* Sc2ZrPdCu2Al3 [Amm2]: DFT-LDA density of states within about 0.2 eV of the Fermi energy 0.736 states/eV per atom
* Nb2CSi [Pmn21]: DFT-LDA density of states within about 0.2 eV of the Fermi energy 0.366 states/eV per atom
* Ba2Sc2P2O [I4/mmm]: HSE density of states within about 0.2 eV of the Fermi energy 0.455 states/eV per atom
* Y3ZnAl3Si2 [P-62m]: HSE density of states within about 0.2 eV of the Fermi energy 0.278 states/eV per atom, Voigt–Reuss–Hill shear modulus 59.46 GPa, VRH-averaged elastic modulus E 145.6 GPa, elastic tensor component C11 150.9 GPa, elastic tensor component C12 53.72 GPa, elastic tensor component C13 55.47 GPa
* AlLa2 [P4/mmm]: LDA (VWN) density of states within about 0.2 eV of the Fermi energy 1.096 states/eV per atom
* ScPt7 [Fm-3m]: TM density of states within about 0.2 eV of the Fermi energy 1.055 states/eV per atom
* CsAgAsCl6 [C2]: GGA-PBEsol (remark: doubtful: the average over energy may be far from the value at the Fermi level itself, and can even change the other way) density of states within about 0.2 eV of the Fermi energy 0.573 states/eV per atom
* WPtCd [P4/nmm], (001) biaxial strain, ε = -3%: LAK density of states within about 0.2 eV of the Fermi energy 0.371 states/eV per atom
* Ca2Pd3Si [R-3m], (11-20) biaxial strain, ε = +2%: HSE density of states within about 0.2 eV of the Fermi energy 0.193 states/eV per atom, strain energy 8.365 meV/atom, avg. in-plane stress (+ = tension) 3.580 GPa
* Sc3S4 [I4/mmm]: AM05 density of states within about 0.2 eV of the Fermi energy 0.265 states/eV per atom
* CoCu5 [P4/mmm]: GGA-PBEsol density of states within about 0.2 eV of the Fermi energy 0.616 states/eV per atom, spin polarization near EF -50.03 %, Voigt–Reuss–Hill shear modulus 64.23 GPa, VRH-averaged elastic modulus E 172.0 GPa, elastic tensor component C11 296.4 GPa, elastic tensor component C12 90.61 GPa
* Rh2IrSb [I4/mmm], keeping the Rh2CoSb lattice: HISS density of states within about 0.2 eV of the Fermi energy 0.761 states/eV per atom, average vF 3.253 10⁵ m/s
* V2CO [P4/mmm]: r²SCAN (remark: not the ground state; doubtful) density of states within about 0.2 eV of the Fermi energy 0.594 states/eV per atom, average vF 2.904 10⁵ m/s, spin polarization near EF 35.12 %, max. atomic spin moment ms 1.859 Bohr magnetons
* TaCu [Pnma]: r2SCAN+SOC density of states within about 0.2 eV of the Fermi energy 0.599 states/eV per atom
* In2Te [C2/m]: GGA-PBEsol density of states within about 0.2 eV of the Fermi energy 0.241 states/eV per atom
* MoRu2RhAl2 [P4mm]: SOGGA density of states within about 0.2 eV of the Fermi energy 0.559 states/eV per atom
* Nb2Ta2CN3 [P3m1]: HSE density of states within about 0.2 eV of the Fermi energy 0.352 states/eV per atom
* ordered Sn0.25Ge0.75 [P-4m2], (001) biaxial strain, ε = +1%: MN15-L density of states within about 0.2 eV of the Fermi energy 0.021 states/eV per atom
* Mg3Ir2RhAl3 [P-62m]: r2SCAN+SOC density of states within about 0.2 eV of the Fermi energy 0.372 states/eV per atom
* PtNbSe4 [P2/m], keeping the ZrNbSe4 lattice: DFT-LDA density of states within about 0.2 eV of the Fermi energy 0.546 states/eV per atom
* MoSi2-type Au2Al, +1% (001) biaxial strain, out-of-plane dimension fixed: HSE12 density of states within about 0.2 eV of the Fermi energy 0.204 states/eV per atom, average vF 13.50 10⁵ m/s, strain energy 2.997 meV/atom, avg. in-plane stress (+ = tension) 2.880 GPa
* ordered Ba1.5Sr0.5N2Br [P1], keeping the Ba3SrN4I2 lattice: GGA-PBEsol density of states within about 0.2 eV of the Fermi energy 0.490 states/eV per atom
* Pt2CuAl [P4/mmm]: r2SCAN+rVV10 density of states within about 0.2 eV of the Fermi energy 0.180 states/eV per atom, average vF 6.465 10⁵ m/s
* VRuCoSi3 [R3m], (0001) biaxial strain, ε = -1%: N12 density of states within about 0.2 eV of the Fermi energy 0.666 states/eV per atom, strain energy 2.219 meV/atom, avg. in-plane stress (+ = tension) -2.795 GPa
* NbVMo2 [P4/mmm]: rSCAN density of states within about 0.2 eV of the Fermi energy 0.652 states/eV per atom, average vF 6.702 10⁵ m/s
* HfWPtS6 [P3m1]: GGA-PBEsol density of states within about 0.2 eV of the Fermi energy 0.184 states/eV per atom
* TaAu5 [C2/m]: GGA-PBEsol density of states within about 0.2 eV of the Fermi energy 0.407 states/eV per atom, Voigt–Reuss–Hill shear modulus 35.66 GPa, VRH-averaged elastic modulus E 100.4 GPa, VRH Poisson's ratio 0.408, longitudinal wave speed cL in a polycrystal 3.483 km/s, aggregate shear-wave velocity VS 1.376 km/s
* HfMg5 [Cmmm]: HSE density of states within about 0.2 eV of the Fermi energy 0.456 states/eV per atom
* Pt2Cd [P-3m1]: HSE density of states within about 0.2 eV of the Fermi energy 0.417 states/eV per atom, average vF 7.607 10⁵ m/s
* Ni5Tl [Cmmm]: r²SCAN density of states within about 0.2 eV of the Fermi energy 1.060 states/eV per atom, spin polarization near EF -67.66 %, max. atomic spin moment ms 0.654 Bohr magnetons
* In3NAs2 [P3m1], (10-10) biaxial strain, ε = -2%: optB88-vdW density of states within about 0.2 eV of the Fermi energy 0.114 states/eV per atom
* HoCo3B2 [P6/mmm], +1.5% [11-20] uniaxial strain: LDA+U (remark: doubtful) density of states within about 0.2 eV of the Fermi energy 0.551 states/eV per atom, spin polarization near EF -6.47 %